DFT results

C on N's site in wurtzite AlN in P63mc (charge +1, spin 1, about C1 symmetry, nucleus: Al with 3 N at 1.86 to 1.89 Å and 1 C at 1.97 Å, 1.97 Å from the atom with the most spin) was studied in r2SCAN on HSE06 geometries (remark: the sign means little, as η is near 1), where its quadrupole coupling eQVzz/h of ²⁷Al equals -2.85 MHz.

A vacancy of Al next to a vacancy of O in theta-Al2O3 in C2/m (charge 0, spin 1/2, on the Al site with 4 O at a mean 1.77 Å and the O site with 3 Al at a mean 1.83 Å, about Cs symmetry, nucleus: Al with 4 O at 1.75 to 1.81 Å, 3.13 Å from the atom with the most spin, mean of 2 alike) was studied in HSE06, where its quadrupole coupling eQVzz/h of ²⁷Al equals 5.82 MHz, its field-gradient asymmetry η equals 0.47 and its net spin on the atom (in its Voronoi cell) equals -0.001 electrons.